TiCo₃, thin (0001)-oriented layer, thickness t ≈ 8 Å
functional: r²SCAN
remark: doubtful
work function: 4.98 eV